Simulation summary

Q: What does DFT (r2SCAN) give for SnIrO4 in Cmmm, No. 65?
A: The K/G is 2.61, the longitudinal sound velocity is 6.29 km s⁻¹, the v_t is 3.17 km s⁻¹, the average speed of sound is 3.55 km s⁻¹, the Θ_D is 469 K and the minimum lattice thermal conductivity is 1.4 W/(m K).

Q: What does DFT (r2SCAN) give for ordered Hf0.2Zr0.8 in Imma, No. 74?
A: The Hf 5d PDOS at E_F (states/eV/Hf atom) is 0.90 and the Zr 4d PDOS at E_F (states/eV/Zr atom) is 0.93.

Task: estimate the r2SCAN shifted to the HSE06 gap result for strontium hafnium oxide (SrHfO3) in Imma, No. 74.
Answer: lowest photon energy with direct absorption coefficient α_dir ≥ 1 μm⁻¹ 5.95 eV, theoretical offset of the absorption onset above the band gap 0.31 eV, lowest photon energy with direct absorption coefficient α_dir ≥ 10 μm⁻¹ 6.33 eV, 589 nm absorption coefficient due to k-conserving transitions 0.00 per μm and photovoltaic efficiency limit of a 0.5 μm film from direct optical transitions 0.0 %

Task: estimate the DFT (r2SCAN) result for Hf3Ge2P in Immm, No. 71.
Answer: elastic shear modulus 76.2 GPa, Young's modulus 192 GPa, transverse contraction ratio 0.26, volumetric mass density 10.3 g/cm3, bulk modulus of elasticity 132 GPa and universal anisotropy index A^U 1.2

Q: What does DFT (r2SCAN) give for Ca3ScPd4 in P4/mmm, No. 123?
A: The mean Ca Bader volume is 13.5 Å³, the mean Sc Bader volume is 11.0 Å³ and the mean Pd Bader volume is 28.2 Å³.

Task: estimate the DFT (r2SCAN) result for Mg2InN in P63/mmc, No. 194.
Answer: Bader partial charge averaged over Mg sites 1.64 e, Bader partial charge averaged over In sites -0.77 e and Bader partial charge averaged over N sites -2.52 e

Q: What does DFT (r2SCAN) give for AgCrHfS4 in P2/m, No. 10?
A: The energy separation to the next valence band of the same spin is 0.01 eV.

Task: estimate the DFT (r2SCAN) result for Sc5Mg2Pd2Ga in P4/mbm, No. 127.
Answer: width of the energy range where the principal components of Re ε differ in sign 0.00 eV and average imaginary part of the interband relative permittivity (800–2500 nm) 35